We ran optB88-vdW//r²SCAN+rVV10 on methoxo(methyl)bis(methylcyclopentadienyl)hafnium adsorbed on a full inhibitor layer of butylphosphonic acid (bound by BuPO3H2 + OH* → PC4H10O3* + H2O; 3.4 per nm²) on amorphous SiO2 with 4.1 OH per nm² (1.45 nm² cell) (remark: not checked against measurements; one patch of a glass that a learned potential made; the slab has a lower form) and found that its molecular adsorption energy (negative if bound) is -1.36 eV.